With BEEF-vdW, on RPBE's structures, we obtain for the ε-Cu3Sn(001) surface (Pmmn, no. 59) an adsorption energy of S by BEEF-vdW of -0.98 eV.